Calculated properties

| compound | space group | method | remark | magnetic moment per atom [Bohr magnetons per atom] |
|---|---|---|---|---|
| BaCd4Al12S21 | Fmm2 | r2SCAN+rVV10 | - | 0.0 |
| Sr2Sc5O9 | #12 | r2SCAN meta-GGA | - | 0.0 |
| MnTa2F12 | R-3 | optB86b-vdW | the magnetic order is undecided | 0.3 |
| NaCa4SiS4 | #50 | r2SCAN meta-GGA | - | 0.0 |
| Mn15FeV4N20 | P4/m | r2SCAN meta-GGA | - | 0.2 |
| CsRh8Be2Al4Te2 | #123 | r2SCAN meta-GGA | - | 0.0 |
| Al2Te3 | C2/m | r2SCAN+D4 | - | 0.0 |
| Na2HgCl4 (sodium tetrachloromercurate) | #227 | r2SCAN+rVV10 | - | 0.0 |
| Bi (bismuth) | #69 | optB86b-vdW | - | 0.0 |
| Mg24Zn4CrV3O32 | Fmmm | r2SCAN+U | - | 0.0 |
| Ba2MoO5 | #62 | r2SCAN+U | - | 0.0 |
| PdAg2Se | #63 | r2SCAN+rVV10 | - | 0.0 |